Calculated properties

monoclinic K2ScPuO4 (#10) by r2SCAN meta-GGA → unsigned on-site spin magnetic moment (Pu, w/ SOC) 4.15 μB
monoclinic Tl2PuCl6 (#14) by r²SCAN+U → unsigned on-site spin magnetic moment (Pu, w/ SOC) 3.68 μB, net spin moment with SOC 3.86 μB per formula unit